Calculated properties

| formula | system | theory | remark | core-level C 1s binding-energy shift (relative to C bonded to 2 H and 2 C in gaseous Si(nPr)Cl3) [eV] |
|---|---|---|---|---|
| amorphous SiO2 with a surface OH density of 4.1 nm⁻² | C atom (in C3H8ClOSi; bonded to 2 H and 2 C) of the adsorbed product of the step O-Si(nPr)Cl2* + H2O → O-Si(nPr)Cl(OH)* + HCl (earlier: Si(nPr)Cl3 binds at O-H and loses Cl as HCl), coverage = 0.69/nm2 | HSE06 ΔSCF on r²SCAN+rVV10 geometries | not checked against measurements; one small patch, and a learned potential made the glass; the surface is metastable, as it has a lower form; the product may have lower forms | -0.67 |